- [ZnBr(H2O)5]⁺(aq), octahedral, singlet: B3LYP-D4/C-PCM with no outer waters bond length from Zn to Br 2.487 Å, shortest bond length from Zn to water 2.157 Å, longest bond length from Zn to water 2.182 Å